We ran r²SCAN on an extra S atom in amorphous WN (in one cell, at the highest saddle of the easiest endless path, with nearby atoms N 2.17, W 2.25, W 2.26, W 2.58, W 2.64, W 2.84 Å away) (remark: a learned potential made the glass) and found that its imaginary vibrational frequency of S in the fixed host (lowest of three modes) is 177 cm⁻¹, its vibrational frequency of S in the fixed host (middle of three modes) is 221 cm⁻¹ and its vibrational frequency of S in the fixed host (highest of three modes) is 523 cm⁻¹.